r2SCAN gives the (211) facet of MgAg₂Sn (Fm3̄m, No. 225) a WF of 4.21 eV.